{"compound": "thortveitite-type Ca2As2O7", "space_group": "C2/m", "method": "PBE0", "remark": "without LO-TO splitting", "ω_max(Γ) [cm^-1]": 959}
{"compound": "CrTiO3(OH)", "space_group": "Pmc21", "method": "r2SCAN+U", "remark": "without LO-TO splitting", "ω_max(Γ) [cm^-1]": 3658}
{"compound": "BaBi2O6", "space_group": "P-31m", "method": "PBE0", "remark": "without LO-TO splitting", "ω_max(Γ) [cm^-1]": 599}
{"compound": "PbNd2Si2Se8", "space_group": "C2/c", "method": "r2SCAN+rVV10", "remark": "without LO-TO splitting", "ω_max(Γ) [cm^-1]": 441}
{"compound": "chalcopyrite ZnSiAs2", "method": "HSEsol", "remark": "without LO-TO splitting", "ω_max(Γ) [cm^-1]": 412}
{"compound": "CsAg(NO3)2", "space_group": "C2/m", "method": "r2SCANh", "remark": "without LO-TO splitting", "ω_max(Γ) [cm^-1]": 1529}
{"compound": "Cd3MnTe4", "space_group": "Pmm2", "method": "r2SCAN+rVV10", "remark": "without LO-TO splitting", "ω_max(Γ) [cm^-1]": 192}
{"compound": "Li4Ca2MgSi2N6", "space_group": "C2/m", "method": "r2SCANh", "remark": "without LO-TO splitting", "ω_max(Γ) [cm^-1]": 852}
{"compound": "monoclinic MgWO4", "method": "HSE", "remark": "without LO-TO splitting", "ω_max(Γ) [cm^-1]": 941, "observed": "highest zone-centre phonon = 916.8 cm⁻¹ (wolframite, highest Raman-active mode (Ag); infrared modes not listed, Raman spectroscopy)"}
{"compound": "LaAuO3", "space_group": "Pbcm", "method": "r²SCAN", "remark": "without LO-TO splitting", "ω_max(Γ) [cm^-1]": 664}
{"compound": "Na2ZnSiO4", "space_group": "Pc", "method": "r2SCANh", "remark": "without LO-TO splitting", "ω_max(Γ) [cm^-1]": 972}
{"compound": "ordered Zr0.75Ti0.25SnO3", "space_group": "Pm", "method": "r2SCANh", "remark": "without LO-TO splitting", "ω_max(Γ) [cm^-1]": 767}